Compound	Case	Theory	Remark	Result
clean 2×1-reconstructed Si(001) surface	band of the Ge-H stretch of GeH bonded to Ge and two Si (one mode per cell) at the reacting site after the step PH3(g) → PH2* + H* (at the two atoms of one dimer (bare Ge and bare Ge)), 2.4 nm² cell	DFT (PBEsol)	the product may have lower forms	average interatomic distance in the bonds that stretch 1.546 angstrom
H at the Σ9 (221)[1-10] symmetric tilt grain boundary in bcc Mo	interstitial, 3.36 solute atoms per nm²	LAK + Landauer transport	the same calculation in r2SCAN missed its lab check on pure metals' clean boundaries; may not be converged	solute-induced increase in specific grain boundary resistance 0.036 fΩ m²; specific resistance (resistance × area) 0.980 fΩ m²; R̄ 53.0 %; Landauer conductance per unit cross-sectional area 0.5405 ×10¹⁵ S/m²
reaction Al(CH3CH(CH2)CH3)(acac)* → Al(CH3CH(CH2)CH3)* + acac* on Al-terminated θ-CuAl2(001)	acac: acetylacetonate	rev-vdW-DF2	this method puts whole depositions too far uphill; the surface itself rearranges	reaction energy with each species adsorbed separately 0.56 eV
CH3C(O)2CHC(CH3)O* + O* -> CH3C(O)2CHC(CH2)O* + OH* on Ru (10-15)	-	RPBE//rev-vdW-DF2	not checked against measurements	reaction energy with each species adsorbed separately -0.18 eV
a single Ru adatom on Ta(110) with Al in a quarter of its top layer	-	DFT (PBEsol)	not checked against measurements; the added element's arrangement is assumed	hopping diffusion barrier E_hop along the lowest-barrier direction 1.140 eV; activation energy for adatom exchange with a surface atom 1.209 eV
SiO2/4H-SiC stack with (0001) and (000-1) interfaces	added N atom (bonded to 1 C at 1.28 Å and 1 Si at 1.67 Å with an angle of 126°; 4.2 Å into the 4H-SiC from the interface at the Si face (0001) of 4H-SiC) at a C vacancy with 3 N in place of 3 Si beside it (charge -3; 3.8 Å into the 4H-SiC from the interface at the Si face (0001) of 4H-SiC) in a stack	r2SCAN ΔSCF on HSE06 geometries	atoms' shifts narrowly missed their lab check; one small model of the interface; includes a wider rearrangement of the stack; atoms move off their sites	nitrogen 1s photoelectron binding energy Eb below the 4H-SiC valence-band top, calibrated to one experimental reference line 394.19 eV
gas-phase reaction ZrEt(OMe)3 → ZrEt(OMe)2 + OMe	-	a collision-limit estimate on CCSD(T)//PBE0-D3(BJ)	not checked against measurements	upper bound on log10(k∞/s⁻¹) at 200 °C -36.2; upper bound on log10(k∞/s⁻¹) at 300 °C -26.5; upper bound on log10(k∞/s⁻¹) at 400 °C -19.7
InGaZnO4 in the amorphous phase	O atom (neighbours Ga at 1.85 Å (which has 4 O), In at 2.09 Å (5 O), In at 2.23 Å (5 O); 2.83 Å from the defect) at an O vacancy (charge +2; the missing O was bonded to 3 In and 1 Ga; nearest metals In at 2.2 Å, Ga at 2.2 Å, In at 2.4 Å, In at 2.9 Å and Zn at 3.5 Å)	r2SCAN ΔSCF	not checked against measurements; a learned potential made the glass; without the cell's charged background, about 0.2 eV higher per unit of positive charge	O 1s core-level shift (CLS) from the mean O binding energy in the pristine film 0.37 eV
amorphous oxide of In and Zn in the atomic ratio 5:1	O atom (bonded to 4 In; 3.27 Å from the defect) at interstitial H (charge -1; as a hydroxyl; nearest metals In at 2.7 Å, In at 2.8 Å, In at 2.8 Å, In at 2.8 Å and In at 2.9 Å)	LAK on r2SCAN geometries	such values missed their lab check; a learned potential made the glass; metals trap two of the electrons, and in HSE06 such forms are almost never as stable as charge +1; includes a lasting rearrangement of the glass	¹⁷O quadrupolar coupling constant C_Q 1.90 MHz
gas-phase reaction Sc(NEtMe)3 → ScH(NEtMe)2 + MeN=CHMe	-	transition-state theory on CCSD(T)//PBE0-D3(BJ)	not checked against measurements; the saddle lies below the separated products	log10 k∞ (s⁻¹) at 200 °C -1.2; log10 k∞ (s⁻¹) at 300 °C 2.5; log10 k∞ (s⁻¹) at 400 °C 5.1
Hf0.5Zr0.5O2:Al (6.25 cat%) in the monoclinic P21/c phase with compensating V_O on 1.56% of sites	clamped to the polar phase's (001) plane at -2% biaxial strain, in its own lowest orientation, one quasi-random Hf15Zr15Al2O63 cell	r2SCAN+rVV10	-	average dynamical charge of Al, Born (transverse) 3.37 e; average dynamical charge of Hf, Born (transverse) 5.13 e; average dynamical charge of Zr, Born (transverse) 5.23 e; average dynamical charge of O, Born (transverse) -2.57 e
hydroxylated w-ZnO(0001) with a bridging OH coverage of 5.6 nm⁻²	surface Zn atom (bonded to 3 O, and to Cl of the adsorbate; 1.1 Å below the adsorbate-free surface's top heavy atom; one of 2 alike) beside the adsorbed product of the step O-H* + ZrCl4 → O-ZrCl3* + HCl, coverage 0.92 per nm²	PBEsol ΔSCF on r2SCAN+rVV10 geometries	its lab check passed, but had no case like this; the slab has an unscreened polarization field; the slab's own field lowers the top's lines by roughly 0.2 eV against the substrate's; its calibration, in a metal, may not carry over; the product may have lower forms	BE(Zn 2p3/2) relative to E_vac of the surface prior to adsorption (single-line experimental calibration) 1024.45 eV
a-SiO2 (4.1 OH/nm²)	band of the Si-I stretch of I bonded to Si (mixed with the skeletal bend at SiH2 bonded to I and O; one mode per cell) at the reacting site after the step O-H* + SiH2I2 → O-SiH2I* + HI, 1.5 nm² cell	r2SCAN+rVV10	not checked against measurements; one small patch, and a learned potential made the glass; the product may have lower forms; less sure, as it couples to atoms that were held	integrated IR absorption intensity per cell, polarised along the surface normal 0.6 km/mol
La-doped layered hexagonal GaN (33.3% of cation sites, layers held flat)	clamped to the wurtzite phase's (0001) plane at +2% biaxial strain, one quasi-random Ga32La16N48 cell	r2SCAN meta-GGA	not checked against measurements	relative energy with respect to the wurtzite film 275.9 meV per formula unit
one Bi atom on defect-free freestanding single-layer 1T-TiS2	-	rev-vdW-DF2 on r2SCAN+rVV10 geometries	the same calculation in r2SCAN+rVV10 missed its lab check	binding energy at the most stable site, relative to the free atom (positive = bound) 1.75 eV; transition-state energy relative to the isolated atom, for passage through the sheet 1.79 eV
monoclinic (P21/c) HfO2 with N on 3.12% of the anion sites and F on 3.12% of the anion sites	stress-free, Hf32O60N2F2 cell	HSE06 hybrid DFT	not checked against measurements	smallest pseudocubic lattice constant 5.140 angstrom; median of the three pseudocubic lattice parameters 5.175 angstrom; longest pseudocubic axis 5.307 angstrom